With hybrid DFT (HSE06), we obtain for the (100) face of lanthanum iridium rhodium antimonide (LaIrRhSb2) in #129 (thickness t = 9.1 Å) a near-Fermi-level density of states (DOS, window half-width ≈ 0.2 eV) of 0.407 states/eV per atom. With hybrid DFT (HSE06), we obtain for ordered InP0.5Sb0.5 in #11 a near-Fermi-level density of states (DOS, window half-width ≈ 0.2 eV) of 0.291 states/eV per atom. With DFT (LDA), we obtain for a thin (100)-oriented layer of Ti-Pd compound TiPd (thickness ≈ 11 Å) a near-Fermi-level density of states (DOS, window half-width ≈ 0.2 eV) of 1.411 states/eV per atom. With WC, we obtain for the (100) face of Pd-Au compound Pd8Au in #139 (thickness t = 16.5 Å) a near-Fermi-level density of states (DOS, window half-width ≈ 0.2 eV) of 2.091 states/eV per atom. Calculations on the (11-20) face of lanthanum zinc arsenide (LaZn2As2) in #164 (thickness t = 8.5 Å) with HSEsol yield a near-Fermi-level density of states (DOS, window half-width ≈ 0.2 eV) of 0.417 states/eV per atom. Calculations on the (001) face of Ta-Al compound Ta2Al in #141 (thickness t = 12.9 Å) with DFT (r2SCAN) yield a near-Fermi-level density of states (DOS, window half-width ≈ 0.2 eV) of 0.557 states/eV per atom. Calculations on Sc5MnCu4 in P4/mmm with DFT (PBEsol) yield a near-Fermi-level density of states (DOS, window half-width ≈ 0.2 eV) of 0.909 states/eV per atom, a spin polarisation near the Fermi level of -27.37 %, a VRH shear modulus G of 40.56 GPa, an aggregate Young's modulus Y (VRH) of 106.5 GPa, an elastic stiffness coefficient c11 of 132.9 GPa and an elastic stiffness coefficient c12 of 83.33 GPa. Calculations on a thin (110)-oriented layer of Mg-Y-Pt compound MgYPt2 (thickness ≈ 7 Å) with DFT (PBEsol) (remark: doubtful) yield a near-Fermi-level density of states (DOS, window half-width ≈ 0.2 eV) of 0.301 states/eV per atom. With DFT (LDA), we obtain for the (110) face of Mn-Ir compound MnIr4 in #87 (thickness t = 12.7 Å) (remark: not the ground state) a near-Fermi-level density of states (DOS, window half-width ≈ 0.2 eV) of 1.169 states/eV per atom, a spin polarisation near the Fermi level of 10.92 % and a largest on-site spin moment of 2.700 μB. With vdW-DF-cx, we obtain for the (110) face of Sc-Rh-Pd compound Sc2RhPd in #123 (thickness t = 11.3 Å) a near-Fermi-level density of states (DOS, window half-width ≈ 0.2 eV) of 0.626 states/eV per atom. Calculations on calcium silver germanide (CaAg2Ge2) in #139 with DFT (PBEsol) yield a near-Fermi-level density of states (DOS, window half-width ≈ 0.2 eV) of 0.290 states/eV per atom. With r2SCAN+SOC, we obtain for ordered In0.25Ga0.75P0.25Sb0.75 in #1 a near-Fermi-level density of states (DOS, window half-width ≈ 0.2 eV) of 0.023 states/eV per atom. With hybrid DFT (HSE06), we obtain for the (001) surface of Au8ZnAl2 in P-1 (6.6 Å film) a near-Fermi-level density of states (DOS, window half-width ≈ 0.2 eV) of 0.244 states/eV per atom. Calculations on cesium vanadium selenide (CsVSe2) in #15 with DFT (LDA) yield a near-Fermi-level density of states (DOS, window half-width ≈ 0.2 eV) of 0.664 states/eV per atom, a spin polarisation near the Fermi level of -47.84 % and a largest on-site spin moment of 0.764 μB. With DFT (r2SCAN), we obtain for the (10-10) face of vanadium molybdenum silicide (V3Mo3Si2) in #155 (thickness t = 3.9 Å) a near-Fermi-level density of states (DOS, window half-width ≈ 0.2 eV) of 0.969 states/eV per atom. With DFT (r2SCAN), we obtain for the Co-Pt-Cu compound CoPtCu2 in #139 a near-Fermi-level density of states (DOS, window half-width ≈ 0.2 eV) of 0.549 states/eV per atom, an average Fermi velocity of 4.733 10⁵ m/s, a spin polarisation near the Fermi level of -51.10 % and a largest on-site spin moment of 2.175 μB. Calculations on the Ir-Pt compound Ir3Pt in #139 with hybrid DFT (HSE06) yield a near-Fermi-level density of states (DOS, window half-width ≈ 0.2 eV) of 0.790 states/eV per atom and an average Fermi velocity of 5.995 10⁵ m/s. With vdW-DF3-opt1, we obtain for the (10-10) face of La-Pd-Ag-In compound LaPdAg2In4 in #166 (thickness t = 6.7 Å) a near-Fermi-level density of states (DOS, window half-width ≈ 0.2 eV) of 0.611 states/eV per atom. With v2-sregTM, we obtain for the (10-10) face of palladium platinum antimonide (PdPtSb2) in #164 (thickness t = 3.6 Å) a near-Fermi-level density of states (DOS, window half-width ≈ 0.2 eV) of 0.865 states/eV per atom. With HSE03, we obtain for the (100) face of La-Au-Ga-Al compound LaAuGaAl2 in #44 (thickness t = 8.6 Å) a near-Fermi-level density of states (DOS, window half-width ≈ 0.2 eV) of 0.485 states/eV per atom. With r2SCAN+rVV10, we obtain for the Y-Ru-Ni compound Y5Ru4Ni in #123 a near-Fermi-level density of states (DOS, window half-width ≈ 0.2 eV) of 0.482 states/eV per atom. With vdW-DF3-opt1, we obtain for the (010) face of Ta-W-Mo compound TaW2Mo in #44 (thickness t = 9.0 Å) (remark: doubtful) a near-Fermi-level density of states (DOS, window half-width ≈ 0.2 eV) of 0.675 states/eV per atom. Calculations on the (11-20) surface of PdAu2 in R-3m (4.3 Å film) with DFT (LDA) (remark: doubtful) yield a near-Fermi-level density of states (DOS, window half-width ≈ 0.2 eV) of 0.697 states/eV per atom. Calculations on a thin (001)-oriented layer of ordered Ta0.8Nb0.2C (thickness ≈ 9 Å) with DFT (PBEsol) (remark: doubtful) yield a near-Fermi-level density of states (DOS, window half-width ≈ 0.2 eV) of 0.313 states/eV per atom. With r2SCAN+D3(BJ)-ATM, we obtain for barium gallium germanide (BaGa2Ge2) in #139 a near-Fermi-level density of states (DOS, window half-width ≈ 0.2 eV) of 0.319 states/eV per atom. Calculations on the (10-10) face of calcium scandium selenide (CaScSe2) in #166 (thickness t = 3.4 Å) with DFT (r2SCAN) yield a near-Fermi-level density of states (DOS, window half-width ≈ 0.2 eV) of 0.764 states/eV per atom. Calculations on the (100) face of V-Cr compound VCr8 in #139 (thickness t = 17.0 Å) with r2SCAN+rVV10 (remark: doubtful: a missing or small moment may come from starting with too little spin, or none) yield a near-Fermi-level density of states (DOS, window half-width ≈ 0.2 eV) of 0.771 states/eV per atom. With DFT (r2SCAN), we obtain for a thin (110)-oriented layer of Mg-Ag-In compound Mg4AgIn5 (~9 Å thick, outermost In replaced by Sn) a near-Fermi-level density of states (DOS, window half-width ≈ 0.2 eV) of 0.351 states/eV per atom. Calculations on the (100) surface of SrIrBN in P4/nmm (9.4 Å film) with r2SCAN+SOC yield a near-Fermi-level density of states (DOS, window half-width ≈ 0.2 eV) of 0.477 states/eV per atom. With vdW-DF3-opt1, we obtain for the (100) face of Ti-Zn-Al compound Ti2ZnAl3 in #65 (thickness t = 7.7 Å) a near-Fermi-level density of states (DOS, window half-width ≈ 0.2 eV) of 0.653 states/eV per atom. Calculations on the Nb-W-Mo compound NbWMo2 in #71 with optB88-vdW yield a near-Fermi-level density of states (DOS, window half-width ≈ 0.2 eV) of 0.471 states/eV per atom and an average Fermi velocity of 7.714 10⁵ m/s. With DFT (LDA), we obtain for the (10-10) face of barium nickel silicide (BaNi2Si) in #166 (thickness t = 11.6 Å) a near-Fermi-level density of states (DOS, window half-width ≈ 0.2 eV) of 0.732 states/eV per atom.